First-principles data

With transition-state theory on optB88-vdW//r2SCAN+rVV10, we obtain for the reaction O-H* + ZrCl4 → O-ZrCl3* + HCl at a full inhibitor layer of (dimethylamino)trimethylsilane (bound by SiMe3(NMe2) + H* → SiC3H9* + C2H7N; 2.8 per nm²), less one molecule per cell, on a-SiO2 (4.1 OH/nm²) (1.45 nm² supercell, gas pressure 10 Pa) (remark: not checked against measurements; one patch of a glass that a learned potential made; the slab has a lower form; with estimated vibrations) an Arrhenius activation energy of the reaction from the adsorbed state at 250 °C of 0.62 eV, a base-10 logarithm of the unimolecular rate constant from the adsorbed state in s⁻¹ at 250 °C of 7.2, a base-10 logarithm of the reverse rate coefficient in s⁻¹ at 250 °C of 10.8, an E_A (Arrhenius) for volatile product desorption at 250 °C of 0.40 eV, a common logarithm of k_des in s⁻¹ for the volatile product at 250 °C of 11.7 and a log10 of the probability of reaction per gas-surface collision at 250 °C of -0.7.